Computed values

Q: What does HSE06 on r²SCAN geometries give for an In atom (bonded to 6 O; 3.36 Å from the defect) at an O vacancy (charge +2; the missing O was bonded to 2 In and 1 Ga; nearest metals Ga at 2.6 Å, In at 2.6 Å, In at 2.8 Å, In at 3.2 Å and In at 3.4 Å) in amorphous ternary oxide containing indium and gallium in a mole ratio of 2 to 1 (remark: such values missed their lab check, which had only other elements; a learned potential made the glass; includes a lasting rearrangement of the glass)?
A: The ¹¹⁵In nuclear quadrupole coupling constant (C_Q) is -271 MHz.

Task: estimate the r²SCAN+rVV10 result for a surface Si atom (bonded to O and 2 C, and to O of the adsorbate; 1.3 Å below the adsorbate-free surface's top heavy atom) beside reacted tBuCOOH (turned into C6H13O2 (with CH3 from the slab, on Si)) on amorphous SiO$_2$ bearing 2.1 trimethylsiloxy (OSiMe3) groups and 2.1 OH per nm² (at a coverage of 0.69/nm²) (remark: one small patch, and a learned potential made the glass; the surface is metastable, as it has a lower form; other products may be lower).
Answer: bonded Si–O distance 1.65 Å, bonded Si–C distance 1.85 Å and distance from surface Si to the bonded O atom of the adsorbate 1.64 Å

Task: estimate the r2SCAN meta-GGA result for O-vacancy defect in an a-In-Ge-O film composition of In:Ge = 5:1 (atomic) (E$_F$ = E$_{CBM}$, μ = ½E(O$_2$)) (remark: a learned potential made the glass; not checked against measurements).
Answer: standard deviation of the formation energy over sites, charge state +2 0.67 eV

Task: estimate the rev-vdW-DF2 result for a heterostructure of monolayer PtSe$_2$ on polar monolayer CuGaP$_2$Se$_6$ ((√3×√3)R30° on (1×1), polar layer strained to fit, with PtSe$_2$ on its Cu-bearing face and its dipole pointing toward that face) (remark: not checked against measurements).
Answer: VB edge position relative to E$_{vac}$ on the upper side -5.657 eV and energy of the conduction band bottom with the top-side vacuum level set to zero -4.701 eV